Computed values

wurtzite Al0.67Sc0.33N with substitutional Zn (8.33% of cations) and substitutional O (8.33% of anions), unstressed, one Al28Sc16Zn4N44O4 SQS, +P to −P along the lowest unconstrained path located, 48 f.u. switched | r²SCAN+rVV10 (remark: not checked against measurements) | switching barrier: 59.8 meV per formula unit
NbN (niobium(III) nitride) (P-6m2), Cl at a vacancy trap on the Nb sublattice, Cl with 6 N and 8 Nb neighbors | DFT (r2SCAN) | Bader charge of Cl: -0.49 e | Bader volume of Cl: 15.4 Å³